Calculated properties

- Zn₂Au₅Pt (space group R3m), middle impurity pair: HSEsol (remark: doubtful: it includes the strain energy of another functional's geometry) E_int of the pair (< 0 for attraction) 0.245 eV